Calculated properties

formula & space group & method & cell volume per atom [Å3/atom] \\
\hline
Fe7Ga12Al12 & Pm-3 & r2SCAN & 14.0 \\